Simulation summary

formula  symmetry  theory  result
monoclinic VS3O9  #9  r2SCAN+U  mh at 10° to the (100) plane normal 32 m_e
orthorhombic HgCd2Te2Se  #36  r2SCAN+rVV10  mean Hg Bader volume 28.7 Å³; mean Cd Bader volume 23.8 Å³; mean Te Bader volume 42.8 Å³; mean Se Bader volume 33.3 Å³